Task: estimate the PET-OMat-S (machine-learned potential) result for Cu2GeSTeSe (#1).
Answer: enthalpy of mixing ΔH_mix from the Imm2 end members Cu2GeSSe2 and Cu2GeSTe2 7.857 meV/atom